First-principles data

Ga5Sb3N6As2 (P3m1) (in the Ga5Al3N6As2 lattice) was studied in HSEsol, where its computed bandgap equals 0.0 eV.
MgCd3Zn2S6 (P3m1) was studied in HSEsol, where its computed bandgap equals 2.4 eV.
LiSb3O4Cl2 (Amm2) (biaxially strained by +2% in the (100) plane) was studied in r²SCAN+rVV10, where its computed bandgap equals 2.3 eV.
Within vdW-DF3-opt1, Cu2ZnZrSe4 (copper zinc zirconium selenide) (I-42m) is found to have a computed bandgap of 0.7 eV.
Within DFT-LDA, FeCd2Ag intermetallic (P4/mmm) (ε_biax = +3% in the (001) plane, all other strains zero) is found to have a computed bandgap of 0.0 eV.
In2Al5Sb7 (indium aluminum antimonide) (I-4m2) was studied in HSE06 hybrid DFT, where its computed bandgap equals 1.6 eV.
Pt3Ni2Au intermetallic (P4/mmm) was studied in PBEsol+DMFT, where its computed bandgap equals 0.0 eV.
Within HSE06 hybrid DFT, MoTiSe2Te2 (P2/m) (in the HfTiSe2Te2 lattice) is found to have a computed bandgap of 0.0 eV.